Computed values

TaPt2 (space group Cmcm), +3% shear strain between [001] and [100] | PET-MAD-S 1.6 (machine-learned potential) | lowest optical phonon at the zone centre (negative if imaginary): 59.16 cm⁻¹
SnCGeSi5 (space group Pmm2) | GFN1-xTB (tight binding) | lowest optical phonon at the zone centre (negative if imaginary): 52.99 cm⁻¹
Zn2Cd4SeTe5 (space group P3m1), -3% biaxial strain in the (0001) plane | HSE06 | lowest optical phonon at the zone centre (negative if imaginary): 20.56 cm⁻¹
BaScSiF (space group P4/nmm) | PET-MAD-S 1.6 (machine-learned potential) | lowest optical phonon at the zone centre (negative if imaginary): 63.96 cm⁻¹